First-principles data

DFT-r2SCAN gives orthorhombic Y$_{8}$Ru$_{3}$Au$_{2}$ [Cmmm] a reflectance (450 nm) of 48 %, a reflectance (550 nm) of 52 %, a reflectance (633 nm) of 51 % and a reflectance (650 nm) of 51 %.